KLaSiS$_4$ (space group P2$_1$/m), (001) plane strained biaxially by +2.4% by GGA-PBEsol -> volume 25.9 Å³/atom
FeSi (space group P6/mmm) by r²SCAN (remark: doubtful) -> volume 12.9 Å³/atom